Computed values

Q: What does ωB97M-V/SMD//B3LYP-D4 give for the fourth transition state in the aqueous cleavage of the Si-N bond of Si(OH)F2-NHSiH3 (a cluster model of silicon nitride) by HO2⁻ (keeping its O-O bond) (3 further explicit waters, etchant at 1 mol/L, associative path; at this point: Si-N breaks)?
A: The Si-N Wiberg bond order (bond to the leaving group) is 0.24, the intrinsic atomic orbital charge on the central Si is 1.93 e and the intrinsic atomic orbital charge on the leaving N is -0.96 e.